Simulation summary

## O vacancy with added 2 H near the interface of amorphous HfO2 on amorphous SiO2 (model 2), depth in a-HfO2 = 0.3 Å, relative to interface 1
DFT-HSE06 results
remark: one site in one model; the passivant doesn't stay bonded at the defect; includes a wider rearrangement of the stack; an unsure charge correction; its depth differs with its charge; this method missed its lab check
Fermi level above the amorphous HfO2 VBM at which charge states +4 and +2 have equal formation energy: 2.77 eV

## oxygen vacancy near the a-HfO2/a-Al2O3 interface, depth in a-Al2O3 = 5.0 Å, relative to interface 1
HISS results
remark: one site in one model; a metastable level in HSE06; includes a wider rearrangement of the stack; an unsure charge correction; the same calculation in HSE06 missed its lab check
Fermi level above the amorphous HfO2 VBM at which charge states +1 and 0 have equal formation energy: 3.99 eV